Calculated properties

amorphous SiO2 with 4.1 OH per nm², reaction O-H* + MgCp2 → O-Mg(C5H5)* + CpH (first ligand exchange), 1.45 nm² cell
functional: r2SCAN+rVV10
remark: not checked against measurements; a ligand has slipped in that state; one patch of a glass that a learned potential made; the reference surface relaxed to a lower form
E(pre-reaction complex) − E(surface) − E(gas-phase reactant): -1.14 eV

fully OH- and H-capped AlN(10-10), with one OH atop each uppermost Al and one H atop each uppermost N, etch step *NH + HF(g) → F (on 1 Al) + *NH-H (HF splitting its H-F bond), 0.93 nm² cell
functional: HSE06-D3(BJ)//r2SCAN+rVV10
remark: not checked against measurements; the surface is metastable, as it has a lower form
E_ads of the reactant prior to reaction (more negative = stronger binding): -0.72 eV
reaction energy from the separated reactants to the product: 0.94 eV